Computed values

## cation-codoped polar orthorhombic HfO2 containing In (12.5% of cation sites) and Nb (12.5% of cation sites), fully relaxed, one Hf24In4Nb4O64 special quasirandom structure (SQS), single-domain, x_1 along the long axis and x_3 along P, with P referenced to fluorite
DFT-LDA results
remark: not checked against measurements
e33 piezoelectric coefficient: -1.62 C/m2
e31 piezoelectric coefficient: -1.88 C/m2
e32 piezoelectric coefficient: -1.47 C/m2
e15 piezoelectric coefficient: -0.26 C/m2
e24 piezoelectric coefficient: 0.73 C/m2

## w-GaN:Nd with Nd at 8.33% of cation sites, cell and ions relaxed to zero stress, one Ga44Nd4N48 SQS cell, single ferroelectric domain
DFT-LDA results
remark: not checked against measurements
e33 piezoelectric coefficient: 1.04 C/m2
e31 piezoelectric coefficient: -0.52 C/m2
e15 piezoelectric coefficient: -0.35 C/m2
e31,f piezoelectric coefficient of a substrate-clamped film: -0.85 C/m2

## wurtzite AlN with Zn on 16.7% of the cation sites and Hf on 16.7% of the cation sites, (0001) film at +1% biaxial strain, one quasi-random Al32Zn8Hf8N48 cell, single domain
r2SCAN+rVV10 results
remark: not checked against measurements
e33 piezoelectric coefficient: 2.40 C/m2
e31 piezoelectric coefficient: -0.61 C/m2
e15 piezoelectric coefficient: -0.23 C/m2
e31,f piezoelectric coefficient of a substrate-clamped film: -1.82 C/m2

## wurtzite AlN co-doped with 12.5% Mg and 12.5% Hf on the cation sublattice, with the dopants forming complete columns along the c axis, Al36Mg6Hf6N48 periodic cell, no epitaxial constraint, relaxed lattice, free of domain walls
DFT-LDA results
remark: not checked against measurements
e33 piezoelectric coefficient: 2.22 C/m2
e31 piezoelectric coefficient: -0.78 C/m2
e15 piezoelectric coefficient: -0.31 C/m2
e31,f piezoelectric coefficient of a substrate-clamped film: -1.76 C/m2